First-principles data

At the harmonic transition-state theory on r2SCAN+rVV10//rev-vdW-DF2 level, the reaction NiCp(NO)* → Ni(cyclo[CCHCHCHCH])(NO)* + H* on Ni/Si-terminated NiSi(111) precovered with 2.6 Si per nm² (1.16 nm² of surface per periodic cell) (remark: the same calculation in rev-vdW-DF2 missed its lab check on clean surfaces' barriers; may be too fast, as any rise to the separated fragments isn't counted) shows a log10 of the fraction of gas-phase collisions with the surface that lead to reaction at 300 °C of 0.0.
According to optB88-vdW//rev-vdW-DF2, the reaction SiOC(CH3)(CHC(CH3)(O))* → acac* + Si* on Co/Si-terminated CoSi2(110) (acac: acetylacetonate) (remark: not checked against measurements) has an energy change of the surface reaction, each species adsorbed on its own of -0.38 eV.
According to rev-vdW-DF2, the reaction Ti(cyclo[CCHCHCHCH])* → Ti* + cyclo[CCHCHCHCH]* on Al-terminated γ-TiAl(110) precovered with 15.3 Al per nm² (1.37 nm² of surface per periodic cell) (remark: this method missed its lab check on clean surfaces' barriers; the surface itself rearranges; the layer rearranges into a higher form than its reference, and a lower one may exist; the barrier may be far too high, as the path may not begin at the reactant's lowest pose; only an estimate, as no saddle converged) has an activation energy from the adsorbed reactant of 2.33 eV.
At the HSE06-D3(BJ)//r2SCAN+rVV10 level, the reaction O-H* + SiMe(NMe2)3 → O-SiMe(NMe2)2* + HNMe2 (first ligand exchange) on hydroxylated α-Al$_{2}$O$_{3}$(0001) surface bearing 15.3 bridging OH per nm² (calculated in a cell of 1.37 square nanometers) shows an E$_{LUMO}$ of the reacted slab vs. vacuum (any gas-phase product removed) of -0.72 eV.
At the B3LYP-D4/C-PCM level, the second transition state in the aqueous oxidation of the Si-Si bond of SiH(OSiH3)2-SiH3 (a cluster model of silicon's native oxide) by H2O2 with NH3 (3 further explicit waters, etchant at 1 mol/L, its parts already together, multistep oxidation; at this point: Si-O forms, Si-Si breaks, O-O breaks and H transfer) shows a length of the Si–Si bond to the leaving group of 2.443 Å and a magnitude of the imaginary frequency ν‡ of 461 cm-1.
According to rev-vdW-DF2, penetration of atomic sulfur into the silicon-terminated (011) surface of PtSi (b < a < c setting, S coverage 1.3 nm⁻², lowest-energy site ≤ 2.37 Å deep → lowest-energy site 2.37–4.73 Å deep) (remark: not checked against measurements; a host atom moved far off its site; metastable, as a structure with a displaced host atom lies lower; the saddle leads to a state with a displaced host atom; not the effective barrier, as the route passes a lower minimum that would trap the atom) has an energy of the saddle point relative to the starting site, without zero-point energy of 0.96 eV.
According to HISS, Al on Si's site next to Ge on Si's site in 4H-SiC (P63mc) (on the hexagonal site of Si and the hexagonal site of Si, net spin 1 μB at charge 0 and 0 μB at charge -1) (remark: the pair isn't bound at some charges; such values missed their lab check) has a vertical luminescence energy for conduction-band electron capture, initial defect charge 0 of 2.87 eV and a vertical valence-band-to-defect transition energy, initial charge 0 of 0.81 eV.
According to TASK, interstitial Cu near the interface of amorphous SiO2 on amorphous InGaZnO4 (0.2 Å into the amorphous InGaZnO4 from interface 2, bonded to 4 O at charge +3, bonded to 2 O at charge +1) (remark: one site in one model; one charge is only metastable; the glass itself may hold the carrier; not converged with the cell's size) has a thermodynamic charge-state transition energy (+3/+2) measured from the valence band top of amorphous InGaZnO$_{4}$ of -0.33 eV.
According to HSE06 hybrid DFT, In on Hf's site next to In on Hf's site in monoclinic HfO2 (P21/c) (in its lowest form at each charge) (remark: not checked against measurements) has a relaxation volume in charge state 0 of 5.8 Å^3, a dE_f/dε for biaxial strain in the (001) plane, tension positive, q = 0 of -105 meV/% and a strain coefficient of the formation energy for uniaxial stress along [100], tension positive, charge state q = 0 of -54 meV/%.
According to rev-vdW-DF2, a bilayer of GaSe-type GaInSe2 (Se-Ga-In-Se from the bottom) on GaSe-type GaInSe2 (Se-In-Ga-Se from the bottom) sliding from AbbA BaaB to AbbA CbbC stacking (stacking listed bottom to top, anions in uppercase) (remark: not checked against measurements; sensitive to the choice of valence shells) has an interlayer binding energy (in AbbA CbbC stacking) of 15.96 meV/Å², an E$_{b}$,slide out of AbbA CbbC stacking of 23.24 meV per unit cell, a sliding barrier per area (out of AbbA CbbC stacking) of 1.761 meV/Å², a sliding energy barrier per cell from AbbA BaaB stacking of 13.26 meV per unit cell and a peak interlayer shear stress (out of AbbA CbbC stacking) of 386 MPa.
According to optB88-vdW//rev-vdW-DF2, iodine adatom on C$_{2}$H$_{5}$-precovered ruthenium (0001) (4.9 × 10¹⁴ C$_{2}$H$_{5}$ per cm²) (1.02 nm² of surface per periodic cell) (remark: the same calculation in rev-vdW-DF2 missed its lab check on clean surfaces; the layer has a lower arrangement that the search missed; the search may have missed a lower arrangement of the layer) has an E$_{ad}$ (negative = bound) of -3.42 eV and a ΔE$_{ads}$ relative to the clean surface (positive = weaker adsorption) of 0.19 eV.
At the HSE06 hybrid DFT level, Rh on Zr's site in monoclinic ZrO2 (P21/c) (charge 0, spin 1/2, about C1 symmetry, nucleus: Zr with 7 O at 2.06 to 2.28 Å, 3.41 Å from the atom with the most spin) (remark: not checked against measurements) shows a ⁹¹Zr quadrupole coupling constant C$_{Q}$ of -22.5 MHz and an EFG asymmetry (V$_{xx}$ − V$_{yy}$)/V$_{zz}$ of 0.73.